Computed values

- hydrogen interstitial (H_i) in a-In-Ga-Zn-O with In:Ga:Zn = 2:1:2, avg. over sites: HSE06 + transition-state theory with r2SCAN prefactors (remark: a learned potential made the glass; not checked against measurements) common logarithm of the proton jump frequency in s⁻¹ from one O to another over the lowest barrier, charge state +1, at 100 °C 4.0, common logarithm of the proton jump frequency in s⁻¹ from one O to another over the lowest barrier, charge state +1, at 250 °C 6.7, common logarithm of the proton jump frequency in s⁻¹ from one O to another over the lowest barrier, charge state +1, at 400 °C 8.0